DFT results

| Formula | Space group | Method | Result |
|---|---|---|---|
| Zr2Fe3Ni | R-3m | r²SCAN | closest Fe–Fe contact distance 2.47 Å; NN Fe–Ni separation 2.51 Å; NN Zr–Ni separation 2.90 Å |
| Sr2MnPd3As4 | P-4m2 | r²SCAN | Sr-4d N(E_F) per eV per Sr atom 0.16; Mn-3d N(E_F) per eV per Mn atom 0.28; Pd-4d N(E_F) per eV per Pd atom 0.27; As-4s N(E_F) per eV per As atom 0.023; As-4p N(E_F) per eV per As atom 0.35 |
| CsLuW2O8 | P2/c | r²SCAN shifted to the HSE06 gap | refractive index for 589 nm light polarised at an angle of 41° to the a-axis 2.00; real part of the refractive index for E ∥ b at 589 nm 2.04; refractive index at 589 nm at 36° to the c axis 2.06 |
| Ga3AsS3 | Cm | r²SCAN | shear modulus μ 28.1 GPa; E-modulus 69.9 GPa; Poisson ratio 0.24; mass density 3.99 g/cm^3; bulk modulus of elasticity 44.2 GPa; elastic anisotropy (universal index) 1.0 |